DFT (PBEsol) predicts that Mg2GeSiN4 (space group I-4) has a shear modulus (Hill average) of 86.67 GPa, a Young's modulus (Hill average) of 221.6 GPa, an elastic constant C11 of 276.3 GPa, an elastic constant C12 of 98.37 GPa and an elastic constant C13 of 145.3 GPa.
PET-OMat-S (machine-learned potential) gives chalcopyrite ZnSnP2 (space group I-42d) (+0.8% uniaxial strain along [001]) (remark: without LO-TO splitting) a highest zone-center phonon of 341 cm⁻¹.
r2SCAN meta-GGA predicts that ZnIrCu2 (space group P4/mmm, tetragonal) has a density of 12.67 g/cm³, a mean distance to the nearest neighbour of 2.586 Å, a lattice constant a of 3.658 Å, a lattice constant c of 3.768 Å and a mean distance from the Cu site to its 12 nearest neighbours of 2.613 Å.
PET-MAD-S 1.6 (machine-learned potential) gives Mg2SrAsP (space group P-3m1, trigonal) (2 + 2 superlattice) a bulk modulus of 50 GPa.
r2SCAN meta-GGA predicts that wurtzite ZnSe (space group P63mc) has a lattice constant a of 3.999 Å, a lattice constant c of 6.569 Å, a density of 5.269 g/cm³, a mean distance to the nearest neighbour of 2.453 Å and a mean distance from Se to its 4 nearest neighbours of 2.454 Å. In the lab, ZnSe (P63mc) shows a = 4, c = 6.54 Å (hexagonal) and a density of 5.26 g/cm³ (wurtzite, 300 K).
r²SCAN+SOC gives Lu4Ir2AgAuC2 (space group I4/mmm) (+2.25% shear strain between [100] and [001]) a density of states within about 0.2 eV of the Fermi level of 0.247 states/eV per atom.
PET-OMat-S (machine-learned potential) gives Ni2CoPtSi2 (space group P4mm, tetragonal) a volume of 12 Å³ per atom.
rev-vdW-DF2 predicts that Sc2ZrAlC (space group P4/mmm) (remark: doubtful: it includes the strain energy of another functional's geometry) has a formation energy of -0.7 eV per atom.
DFT (PBEsol) gives Rb2CsNbO4 (space group I-42m) a formation energy of -2.2 eV per atom.
HSE06 hybrid DFT gives ZnHg2Cd2Se5 (space group R3m, rhombohedral) a theoretical band gap of 0.6 eV.
PET-OMAD-S (machine-learned potential) predicts that HfCo2Si2 (space group I4/mmm, tetragonal) (at 6 GPa) has a bulk modulus of 218 GPa.
rev-vdW-DF2 gives SnLiBr3 (space group P2_1/m, monoclinic) a volume of 31 Å³ per atom.